MoVN$_{2}$ [#123], at 20 GPa / PW91 (remark: doubtful) / density of electronic states g(E) within roughly 0.2 eV on either side of the Fermi level 0.693 states/eV per atom
Ir$_{5}$CoAl$_{6}$ [#65] / DFT (PBE) / magnetic moment 0.05 Bohr magnetons per atom